| Compound | Symmetry | System | Theory | Result |
|---|---|---|---|---|
| SrAu2Sn2 | C2/m | 119Sn Mössbauer spectrum | r2SCAN | Sn isomer shift δ (vs. CaSnO3 or SnO2) 1.98 mm/s; Mössbauer quadrupole splitting of tin -0.64 mm/s; electric field gradient V_zz at Sn 7.55 ×10²¹ V/m²; tin electric field gradient (EFG) asymmetry parameter 0.36 |
| Pd3Se2 | C2/c, No. 15 | - | r2SCAN | plasma frequency 3.59 eV; rms band velocity at the Fermi level 3.47 ×10⁵ m/s; figure of merit ρ_0λ 14.9 ×10⁻¹⁶ Ω m²; lowest Drude plasma frequency 3.31 eV; maximum plasma frequency 3.82 eV; electrical resistivity times electron mean free path (ρ·λ) for transport along the best axis 13.6 ×10⁻¹⁶ Ω m² |
| AlLa2Pd4Sn | P-3m1, No. 164 | - | r2SCAN | stiffness coefficient c11 147 GPa; stiffness coefficient c12 83.5 GPa; stiffness coefficient c13 64.7 GPa; stiffness coefficient c33 103 GPa; stiffness coefficient c44 29.2 GPa; stiffness coefficient c14 -1.6 GPa |
| Cl2Cu2O6SrTe2 | P21, No. 4 | - | HSE06 | max. abs. magnetic moment per Cu atom (within atomic spheres) 0.74 Bohr magnetons |